- tetragonal RaAuSF (P4/nmm): LDA lowest Γ-point phonon frequency excluding acoustic modes (imaginary reported as negative) -103.7 cm-1
- orthorhombic BaCa2Zn2 (Cmmm): WC average DOS within approximately ±0.2 eV of the Fermi level 0.967 states/eV per atom
- tetragonal NiZn8 (I4/mmm): HSE03 average DOS within approximately ±0.2 eV of the Fermi level 0.246 states/eV per atom
- fcc copper, +1.5% biaxial strain in the (110) plane: HSE06 average DOS within approximately ±0.2 eV of the Fermi level 0.225 states/eV per atom, Fermi-surface average of vF 14.49 10⁵ m/s
- orthorhombic iridium diboride (Pmmn): PET-OMAD-S (machine-learned potential) (remark: without LO-TO splitting) ω_max(Γ) 783 cm-1
- trigonal Ga3AsBi2 (P3m1): optPBE-vdW average DOS within approximately ±0.2 eV of the Fermi level 0.143 states/eV per atom
- TaNbV4 (F-43m): rev-vdW-DF2 (remark: doubtful: the average over energy may be far from the value at the Fermi level itself, and can even change the other way) average DOS within approximately ±0.2 eV of the Fermi level 1.482 states/eV per atom
- MgZn4Se3Te2 (R3m), -1% biaxial strain in the (0001) plane: HSE06 lowest Γ-point phonon frequency excluding acoustic modes (imaginary reported as negative) 28.30 cm-1